Calculated properties

| compound | case | functional | remark | work function Φ [eV] |
|---|---|---|---|---|
| CuCl2 | two-dimensional crystal, +1% biaxial strain in its plane | GGA-PBE | doubtful | 6.51 |